the gas-phase ion-pair formation e⁻ + CClBr → CCl⁺ + Br⁻ + e⁻ by ωB97M-V//ωB97X-D3(BJ) (remark: not checked against measurements) → thermodynamic threshold energy at 0 K 8.12 eV
PCl3 on clean Ir(111), 0.98 intact molecules per nm² by r2SCAN+rVV10 (remark: at best metastable, as a reacted form is lower in r2SCAN+rVV10) → net QTAIM charge of the adsorbate 0.16 e, work function shift upon adsorption -0.46 eV
SiHCl2 on Si-terminated RhSi(011) in the MnP structure, indexed with b < a < c by r2SCAN+rVV10//rev-vdW-DF2 (remark: the same calculation in rev-vdW-DF2 missed its lab check; some starts fell apart, so it may be short-lived) → ΔEf (vs. HCl(g), SiH4(g), H2(g)) -3.23 eV
Si(111) covered by 1 ML H (one per top Si atom), etch step (*Si)SiF3 + H2O(g) → *SiH + SiF3(OH)(g) (H2O breaking the last Si-Si back bond; once the site has reacted with 2 HF), A = 1.15 nm² per surface cell by r2SCAN+rVV10 (remark: this method missed its lab check on barriers; a lower path may exist) → reaction barrier with respect to the adsorbed reactant 1.56 eV, energy of the transition state relative to the isolated reactants 1.34 eV, energy barrier of the back reaction from the adsorbed products 3.08 eV
fluorinated bixbyite Y2O3(111) surface with 3.1 bridging F/nm², etch step HCl(g) → Cl (on 3 Y) + H (on 1 O) (HCl splitting its H-Cl bond, starting over Y and O), 1.94 nm² slab model by rev-vdW-DF2//r2SCAN+rVV10 (remark: not checked against measurements) → reaction energy ΔEr (product relative to isolated reactants) -2.47 eV
carbon-doped oxide (SiCOH) with one CH3 per Si (amorphous Si22C22O33H66 model), reaction Si-O + HF → Si-F + H-O of one molecule with one Si-O bond, r(Si–O) = 1.63 Å, θ(Si–O–Si) = 135°, one bond selected for low E_product, attacked Si CN = 3 (O) + 1 (C), leaving O CN = 2 (Si) by PBE0-D3(BJ) on r2SCAN+rVV10 geometries (remark: barely checked against measurements; the glass is a bond-switching model; probably about 0.2 eV too low, to judge by coupled cluster on molecules) → TS energy (relative to the isolated molecule and bare glass) 0.83 eV, Ea (from the molecule's lowest state next to the bond) 0.96 eV
BCl3/wurtzite ZnO(10-10) adsorption system, fluorinated surface with 11.9 fluorine atoms/nm², 0.75 intact molecules per nm² by r2SCAN+rVV10 (remark: the surface is metastable, as it has a lower form; at best metastable, as a reacted form is lower in r2SCAN+rVV10; a bond of the surface opens) → shortest Cl_ads–Zn_surf bond distance 2.35 angstrom, shortest B_ads–F_surf bond distance 1.40 angstrom, maximum change in B–Cl bond length upon adsorption 0.197 angstrom
CH2OH on F/Mo(110) at an F precoverage of 7.1 atoms/nm², lateral cell area: 1.12 nm² by rev-vdW-DF2 (remark: this method missed its lab check on clean surfaces; the layer rearranges into a higher form than its reference, and a lower one may exist) → ΔEf (vs. CH4(g), H2O(g), H2(g)) 0.87 eV, E_ads − E_ads(clean surface), positive if weaker 0.39 eV
W(110) (clean surface), reaction [C5H14NSi]* + Mo(NtBu)2(NMe2)2 → NMe2* + [C5H14NSi]Mo(NtBu)2(NMe2)* (Mo(NtBu)2(NMe2)2 = bis(tert-butylimido)bis(dimethylamido)molybdenum) at a full inhibitor layer of (dimethylamino)trimethylsilane (bound by SiMe3(NMe2) → SiC5H14N* + ½ H2; 2.0 per nm²), A = 1.48 nm², P = 10 Pa by transition-state theory on optB88-vdW//r2SCAN+rVV10 (remark: not checked against measurements; with estimated vibrations) → base-10 logarithm of the reverse rate coefficient in s⁻¹ at 250 °C -1.3
dissociative ionization of gas-phase CHF2CF2 by electron impact to give CHF2CF⁺ + F + 2e⁻, parent molecule: 1,1,2,2-tetrafluoroethyl radical by PBE0-D3(BJ)//ωB97X-D3(BJ) (remark: not checked against measurements) → thermodynamic threshold energy at 0 K 14.79 eV
non-crystalline InGaZnO4 formed by cooling at 270 kelvin per picosecond, In atom (bonded to 7 O; 2.78 Å from the defect) at interstitial H (charge +1; as a hydroxyl; nearest metals In at 2.6 Å, In at 2.7 Å, In at 2.8 Å, Ga at 2.8 Å and Zn at 2.9 Å) by DFT (r2SCAN) (remark: not checked against measurements; a learned potential made the glass; includes a lasting rearrangement of the glass; without the cell's charged background, about 0.2 eV higher per unit of positive charge; with the core hole its sign may differ) → initial-state In 1s core-level binding energy shift relative to the In average in the defect-free film 0.00 eV, initial-state contribution to the In 1s binding energy shift, referenced to the same atom with no defect present 0.14 eV
bare Cu(111) slab, Cl atom (in ClH2Si; bonded to Si) of the adsorbed product of the step SiH2Cl2 → SiH2Cl* + Cl*, at a coverage of 1.14/nm² by PBEsol ΔSCF on r2SCAN+rVV10 geometries (remark: not checked against measurements; the product may have lower forms) → Cl 2p3/2 binding energy shift relative to Cl bonded to Si in gas-phase SiH2Cl2 (work function of the adsorbate-free surface added) -2.68 eV
an O vacancy near the interface of HfO2/SiO2 on Si0.75Ge0.25(001) strained to Si, 0.1 Å into the amorphous SiO2 from interface 1, the upper (001) face of Si0.75Ge0.25 against SiO2 by DFT (r2SCAN) (remark: one site in one model; one charge is only metastable; the same calculation in HSE06 missed its lab check) → 0/-1 trap level above the Si0.75Ge0.25 valence band edge 2.49 eV, 0/-2 trap level above the Si0.75Ge0.25 valence band edge 1.74 eV, -1/-2 trap level above the Si0.75Ge0.25 valence band edge 1.00 eV
Cr–Ta pair (neutral atoms, isolated), lowest-energy spin-unrestricted solution found by scalar-relativistic CCSD(T) (remark: unlike r2SCAN's) → N↑ − N↓ at 0.4 Å separation 1
wurtzite-type AlN containing O at 6.25% of anion sites and charge-balancing cation vacancies at 2.08% of cation sites, (0001) thin film biaxially strained by +3%, Al47N45O3 simulation cell by r2SCAN+rVV10 (remark: not checked against measurements) → low-frequency dielectric constant for E ⊥ c, clamped cell 8.07, static relative permittivity εr along c at constant strain 10.18
gas-phase reaction NiCl2(NH3) → NiCl2 + NH3 by a collision-limit estimate on ωB97M(2)//PBE0-D3(BJ) (remark: not checked against measurements) → log₁₀ of the upper-bound high-pressure-limit rate coefficient in s⁻¹ at 200 °C 3.3, log₁₀ of the upper-bound high-pressure-limit rate coefficient in s⁻¹ at 300 °C 5.6, log₁₀ of the upper-bound high-pressure-limit rate coefficient in s⁻¹ at 400 °C 7.1
Cl in place of one N atom 2.4 Å below the N-terminated ε-TaN(10-11) surface by BEEF-vdW on rescaled rev-vdW-DF2 geometries (remark: the same calculation in rev-vdW-DF2 missed its lab check on pure metals; metastable, as the impurity lies over 1 eV lower away from the site) → substitution energy (Cl taken from gaseous HCl minus ½ H2, N returned to gaseous NH3 minus 3/2 H2) 5.51 eV, ΔE_seg (this site minus the equivalent site at 4.8 Å depth) -0.29 eV
oxygen vacancy in W(110)/amorphous Al2O3/W(110) capacitor stack, distance to the outermost electrode plane 3.7 Å, interface 1, in am-Al2O3, coordination 3 Al, sheet density 8.8×10¹³ cm⁻² by LAK (remark: one site in one model; only its sign was checked against measurements) → change in electron barrier height, ΔΦB,n (positive = higher EWF) 0.18 eV
α-cristobalite SiO2(101) with 4.9 single silanols per nm², O atom (bonded to Mo) of intact adsorbed MoOCl4, coverage 0.61 per nm² by HSE06 ΔSCF on r2SCAN+rVV10 geometries (remark: not checked against measurements) → O 1s core-level shift (CLS) from the line of O bound to Mo in gas-phase MoOCl4 -1.09 eV
polar orthorhombic (Pca21) Hf0.5Zr0.5O2 with Se on 3.12% of the anion sites, cell and ions relaxed to zero stress, single Hf16Zr16O62Se2 SQS cell, single-domain state, 1 along the long axis, 3 along P measured from the fluorite phase by hybrid DFT (HSE06) (remark: not checked against measurements) → d33 piezoelectric coefficient -2.2 pm/V, d31 piezoelectric coefficient -2.3 pm/V, d32 piezoelectric coefficient -4.3 pm/V, d15 piezoelectric coefficient -4.0 pm/V, d24 piezoelectric coefficient 8.8 pm/V, d33,f piezo coefficient of a clamped thin film (c-axis direction) -4.33 pm/V
gas-phase reaction AlMe2(OiPr) + HF → AlMeF(OiPr) + CH4 by PBE0-D3(BJ) → enthalpy of reaction at 298 K -182.0 kJ/mol, ΔrS(298 K, 1 bar) -17 J/(mol K)
Ca-substituted ZnO in the layered hexagonal phase, kept flat, with Ca at 33.3% cation-site occupancy, zero pressure, one Zn32Ca16O48 SQS by DFT (LDA) (remark: not checked against measurements) → energy above the wurtzite phase 54.5 meV per formula unit
one Al atom on free-standing pristine monolayer GaSe by r2SCAN+rVV10 (remark: this method missed its lab check; may not be converged) → adsorption energy at the most stable site, relative to the isolated atom (positive = bound) 0.79 eV, energy relative to bulk Al at its deepest site 2.94 eV
gas-phase dissociation AlF3(PMe3) → AlF2(PMe3) + F by PBE0-D3(BJ)//ωB97X-D3(BJ) (remark: not checked against measurements) → BDE(0 K) 6.82 eV